F-terminated α-Al2O3(0001) (10.2 F/nm²), with surface reconstruction, 1.37 nm² surface cell / HSE06-D3(BJ)//r2SCAN+rVV10 (remark: the starting site has a lower form; the surface has many rebuilt forms, and lower ones may exist) / valence band edge of the slab, referenced to the vacuum level -10.26 eV / LUMO level of the slab relative to vacuum -3.06 eV
wurtzite gallium(III) nitride, N antisite on the Ga site, total magnetic moment 1 μB for q = -1 and 2 μB for q = -2 / HISS (remark: the spin is unsure; such values missed their lab check) / vertical optical transition energy for electron ionization at q = -2 2.16 eV / classical (Franck-Condon) emission energy for radiative hole capture at charge -2 1.89 eV / vertical excitation energy from the VBM to the defect level, initial charge state -1 4.04 eV
SiClF3(a) → SiClF2(a) + F(a) step on the C49-TiSi2(021) slab terminated by Si (bulk cell with a < c < b) / RPBE//rev-vdW-DF2 (remark: DFT didn't follow the whole path; the reactant is unbound in this method, so this means little) / energy barrier for the surface reaction from the adsorbed initial state 0.86 eV
neutral As atom interacting with a neutral Cs atom in vacuum, lowest state found, φ defined by V(r) = (Z_1Z_2e²/4πε_0r)φ(r) / scalar-relativistic r2SCAN (remark: not checked against measurements) / screening function φ(0.7 Å) 0.0236 / screening function φ(0.8 Å) 0.0164 / screening function φ(0.9 Å) 0.0115 / screening function φ(1 Å) 0.00830 / screening function φ(1.1 Å) 0.00613 / screening function φ(1.2 Å) 0.00457
molybdenum phosphide (P-6m2), Cu diffusing by the vacancy mechanism, replacing molybdenum, with a molybdenum-site vacancy as its partner / RPBE on r2SCAN geometries (remark: not checked against measurements; a structure wasn't relaxed in its final electronic state) / Eb(solute–vacancy), with Eb > 0 for attraction 0.17 eV
NiSi (Pnma), randomly placed interstitial N atoms, 6.2 per 100 lattice sites, atoms at rest, averaged over directions / r2SCAN + Kubo-Greenwood on PBEsol geometries (remark: not checked against measurements; a cell changed shape, which a film might not allow) / residual (zero-temperature) resistivity 127 uOhm cm / ratio of residual resistivity ρ0 to defect content 20 μΩ cm per % of sites
amorphous Si3N4, surface groups: 4.3 NH2/nm² + 4.3 NH/nm², reaction [CHO2]* + Hf(NMe2)4 → NMe2* + [CHO2]Hf(NMe2)3 (Hf(NMe2)4 = tetrakis(dimethylamido)hafnium) at a full inhibitor layer of HCOOH (bound by HCOOH + NH2* → CHO2* + NH3; 4.3 per nm²), surface cell area 1.16 nm² / optB88-vdW//r2SCAN+rVV10 (remark: not checked against measurements; its edge-sharing tetrahedra may be unusually reactive; one patch of a glass that a learned potential made; other bonds change too; the slab has a lower form) / reaction energy with the products still adsorbed, referenced to the separated reactants -2.15 eV / reaction energy from the separated reactants to the separated products -0.47 eV
In-Zn-O in the amorphous phase (In:Zn at. ratio 1:1), O atom (of those within 4 Å) whose 1s level changes most at an O vacancy (charge +2) / r2SCAN with half a core hole (remark: such values missed their lab check; a learned potential made the glass; some sites aren't minima in HSE06; some sites include a lasting rearrangement of the glass) / O K-edge XAS center-of-mass shift vs. the same atom with no defect (avg. of 16 sites) -0.07 eV / minimum signed shift among 16 sites of the O K-edge NEXAFS centroid from that of the same atom in the defect-free cell -0.61 eV / defect-induced shift of the O K-edge XAS centroid for the same atom (highest of 16 sites) 0.44 eV / 1σ width of the distribution of O K-edge absorption centroid shifts over 16 sites 0.25 eV / shift in the centre of gravity of the O K-edge absorption with respect to the same atom in the absence of the defect, mean across the 6 sites with 2 In and 2 Zn bonded neighbours -0.06 eV / shift in the centre of gravity of the O K-edge absorption with respect to the same atom in the absence of the defect, mean across the 4 sites with 3 In and 1 Zn bonded neighbours -0.03 eV
In-Ga-O in the amorphous phase (In:Ga at. ratio 1:2), O atom (bonded to 3 Ga at 1.81 to 1.93 Å), melt-quench model no. 2, without defects / LAK on r2SCAN geometries (remark: such values missed their lab check; a learned potential made the glass) / ¹⁷O C_Q 4.79 MHz
m-Hf0.5Zr0.5O2 (space group P21/c) with substitutional Gd at 12.5% and Ce at 6.25% of cation sites plus charge-compensating vacancies at 3.12% of O sites, cell and ions relaxed to zero stress, single Hf13Zr13Gd4Ce2O62 SQS cell / r2SCAN+rVV10 / lattice angle β 98.6 ° / unit-cell volume per cation site 36.06 Å^3
zirconium (P63/mmc), V replacing Zr at the I2 fault, (0001) plane, / r2SCAN / magnetic moment of the vanadium atom on the lattice site closest to the fault 2.37 μ_B / magnetic moment of V far from the fault 2.44 μ_B
dissociative electron attachment to gas-phase HfCl3(NSi2H6) forming NSi2H6⁻ and HfCl3 / PBE0-D3(BJ)//ωB97X-D3(BJ) (remark: not checked against measurements) / thermodynamic threshold (T = 0 K) 2.05 eV
V_O defect in the interface region of a-HfO2 on a-SiO2, a-HfO2, 2.7 Å from interface 1, 3-Hf-bonded site, EF at a-HfO2 VBM, chemical potential from the O2 molecule / HSE06 (remark: one site in one model; not checked against measurements) / E^f (q = 0) 6.53 eV
amorphous Ta2O5 with 4.7×10¹⁴ OH/cm², reaction HfCp2Me2 → Hf(C5H5)2Me* + Me* (HfCp2Me2 = bis(cyclopentadienyl)dimethylhafnium), surface cell area 1.27 nm² / r2SCAN+rVV10 (remark: one patch of a glass that a learned potential made; the slab has a lower form) / length of the Hf-O bond created by the reaction, measured in the product 2.08 angstrom / length of the C-Ta bond created by the reaction, measured in the product 2.18 angstrom
amorphous SiO2 with 4.1 Si-CH3 per nm², C atom (in a molecule with no bond to the surface; bonded to 2 H, O and C; one of 3 alike) of intact adsorbed (3-aminopropyl)triethoxysilane, coverage 0.69 per nm² / PBEsol ΔSCF on r2SCAN+rVV10 geometries (remark: its lab check passed, but had no case like this; one small patch, and a learned potential made the glass) / C 1s core-level binding energy (CLBE, from the surface's pre-adsorption vacuum level, aligned to one measured peak) 291.52 eV
unsupported (101) nanosheet comprising 7 cationic layers of orthorhombic Pca21-HfO2, bulk P ∥ c, clean slab / r2SCAN+rVV10 (remark: not checked against measurements; it may have no barrier to the lower form; only metastable) / vertical distance from cation layer 1 to cation layer 2, counted from the surface with positive bound charge 1.364 angstrom / vertical distance from cation layer 2 to cation layer 3, counted from the surface with positive bound charge 2.022 angstrom / vertical distance from cation layer 3 to cation layer 4, counted from the surface with positive bound charge 1.758 angstrom / vertical distance from cation layer 4 to cation layer 5, counted from the surface with positive bound charge 1.871 angstrom / vertical distance from cation layer 5 to cation layer 6, counted from the surface with positive bound charge 1.939 angstrom / vertical distance from cation layer 6 to cation layer 7, counted from the surface with positive bound charge 1.599 angstrom
gas-phase dissociative electron attachment e⁻ + AlCl2(OSiMe3) → AlCl2 + OSiMe3⁻ / r2SCAN-D4//ωB97X-D3(BJ) (remark: not checked against measurements) / thermodynamic threshold (T = 0 K) 2.66 eV
amorphous InGaZnO4 (cooled at 3 K/ps), O atom (bonded to 1 In, 2 Ga and 1 Zn; 2.84 Å from the defect) at an O vacancy holding one H (charge -1; as H on metal; the missing O was bonded to 2 In, 1 Ga and 1 Zn; nearest metals Zn at 1.7 Å, Ga at 1.7 Å, In at 2.0 Å, In at 2.3 Å and Zn at 3.2 Å) / r2SCAN (remark: not checked against measurements; a learned potential made the glass; it may ionize in a larger cell; metals trap two of the electrons, and in HSE06 such forms are almost never as stable as charge +1; without the cell's charged background, about 0.2 eV higher per unit of positive charge; with the core hole its sign may differ) / initial-state chemical shift of the O 1s binding energy from its mean in the defect-free film 0.75 eV / initial-state ΔBE(O 1s) vs. the same atom without the defect 0.11 eV
N dangling bond (backed by three Ga) with added H near the interface of Si3N4 on the polar faces of Al0.25Ga0.75N, at a depth of 1.0 Å in Al0.25Ga0.75N, measured from interface 2 between its N face (000-1) and Si3N4 / HISS (remark: one site in one model; shallow levels aren't counted; a lower structure may be missing) / stable charge state across the Al0.25Ga0.75N band gap 0.00 e
amorphous Ga2O3, interstitial H (charge 0; as a hydroxyl; nearest metals Ga at 2.1 Å, Ga at 2.4 Å, Ga at 2.6 Å, Ga at 2.9 Å and Ga at 3.4 Å) / r2SCAN (remark: not checked against measurements; a learned potential made the glass; this form is never the stable one in HSE06) / rms width of the whole ESR spectrum from In, Ga and H hyperfine coupling 112.4 mT / root-mean-square width of the entire electron spin resonance spectrum arising from indium, gallium and hydrogen hyperfine interactions (neglecting the nucleus that broadens it most) 3.4 mT / fractional spin participation ratio in a supercell of approximately 180 atoms 0.023
gas-phase reaction AlCl2(OEt) → AlCl2(OH) + C2H4 / PBE0-D3(BJ) (remark: not checked against measurements) / ΔH_298K for the reaction 66.2 kJ mol⁻¹ / reaction entropy at a temperature of 298 K and a pressure of 1 bar 148 J/(mol K)
an isolated pair of neutral B and Lu atoms, lowest electronic state found, spin-unrestricted / scalar-relativistic ωB97M-V (remark: unlike r2SCAN's) / net number of unpaired electrons at 0.2 Å 2 / net number of unpaired electrons at 0.3 Å 0.00
rocksalt magnesia, Nb substitutional on Mg, neutral charge state, spin moment 3 μB, defect density 1×10²⁰ cm⁻³ / PBEsol (partly with r2SCAN force constants) + T-matrix and Boltzmann transport (remark: the same calculation in r2SCAN missed its lab check; leaves out scattering by the defect's spin or reorientation) / lattice thermal conductivity κL at room temperature in the mass-only approximation for defect scattering 44.7 W/(m·K) / phonon thermal conductivity at room temperature with defect-induced force-constant changes but no mass difference 46.4 W/(m·K)
bare Mo(110), surface Mo atom (bonded to H and 10 Mo, and to 2 C and Ru of the adsorbate; 0.1 Å above the adsorbate-free surface's top heavy atom) beside intact adsorbed (benzene)(1,3-cyclohexadiene)ruthenium, coverage 0.89 per nm² / r2SCAN ΔSCF on r2SCAN+rVV10 geometries (remark: its lab check passed, but had no case like this; partly dissociated, with a bond stretched by over 18%) / Fermi-referenced Mo 3d5/2 XPS binding energy calibrated to a single measured peak 228.07 eV / Mo 3d5/2 binding energy shift relative to the substrate peak 0.17 eV / Mo 3d5/2 initial-state shift vs. the substrate line 0.27 eV / Mo 3d5/2 final-state shift vs. the substrate line -0.10 eV